First-principles data

[PBE] NaGdO2 (space group I41/amd): magnetic moment = 1.75 μ_B/atom
[LAK] Ba₂BiIrO₆ (space group Fm3̄m, cubic): magnetic moment = 0.20 μ_B/atom
[SCAN] ZrMn₆Al₃As₃ (space group P6̄m2, hexagonal), ε_biax = +3% in the (0001) plane: magnetic moment = 1.05 μ_B/atom
[PBEsol] NiAlCo (space group P3m1, trigonal): magnetic moment = 0.00 μ_B/atom
[PBEsol] Mn₂Fe₂Co₁₀NiPd (space group I4/mmm, tetragonal), ε_biax = +1% in the (001) plane: magnetic moment = 1.35 μ_B/atom
[PBE+U] H₄NiO₂BrCl (space group Cm, monoclinic): magnetic moment = 0.22 μ_B/atom
[PBE] CsVO₂ (space group P4/mmm, tetragonal) (remark: not the ground state): magnetic moment = 0.63 μ_B/atom
[LDA] MnCoNi2 (space group Pmmm): magnetic moment = 1.37 μ_B/atom
[AM05] ZnNi2O4 (space group Fd-3m), spins alternating (001) planes: magnetic moment = 0.00 μ_B/atom
[PBEsol] CuFeV₂O₇ (space group C2, monoclinic): magnetic moment = 0.44 μ_B/atom
[PBE+U] Cs₂Fe₄Zn₂O₇ (space group P4₂/mnm, tetragonal): magnetic moment = 0.00 μ_B/atom
[PBE+U] Pr2MoN2O2 (space group P-6m2), at 2.5 GPa: magnetic moment = 0.74 μ_B/atom
[PBE+U] LiNiGaF₆ (space group P3̄1c, trigonal): magnetic moment = 0.22 μ_B/atom
[LDA+U] Li₃Ru₃PdO₈ (space group R3̄m, rhombohedral): magnetic moment = 0.20 μ_B/atom
[PBEsol] EuGaAl₃ (space group I4̄m2, tetragonal), ε_biax = +2% in the (001) plane: magnetic moment = 1.37 μ_B/atom
[PBEsol] NiPd (space group P6̄m2, hexagonal), cell parameters taken from NiCu: magnetic moment = 0.47 μ_B/atom